Simulation summary

[rev-vdW-DF2] CC(O)O adsorbed on the Rh (211) facet: total net Bader charge summed over the adsorbate atoms = -0.86 e, Δφ on adsorption at 1.07 nm² per adsorbate = 0.66 eV, highest adsorbate normal-mode frequency (harmonic approximation) = 1691 cm-1
[r2SCAN] amorphous In-Ga-Zn oxide (In:Ga:Zn = 4:1:1), In atom (bonded to 5 O; to 6 O without the defect; 2.53 Å from the defect) at an O vacancy (charge +2; the missing O was bonded to 2 In, 1 Ga and 1 Zn; nearest metals Ga at 2.3 Å, In at 2.3 Å, In at 2.5 Å, Zn at 2.7 Å and In at 3.6 Å) (remark: such values missed their lab check, which had only other elements; a learned potential made the glass; includes a lasting rearrangement of the glass): ¹¹⁵In quadrupole coupling C_Q (eQV_zz/h) = 171 MHz, asymmetry η_Q of the quadrupole coupling tensor = 0.32